compound & system & method & remark & work of cleaving inside the Al, leaving its interfacial layer attached [J/m²] \\
\hline
the coincidence interface of Al(111) with Ti(0001) & matched at 13:12 surface cells, rotated by 16.1°, Ti strained by 0.2% and 0.2% & r2SCAN+rVV10 & not checked against measurements; an idealized interface; a lower structure may exist; the misfit has moved into the conductor & 2.25 \\